First-principles data

compound; theory; remark; formation energy [eV]
lone Ti in HfO2 at Δμ(O) = −3 eV; r2SCAN (Freysoldt); Fermi level 2 eV below the conduction edge; 0.229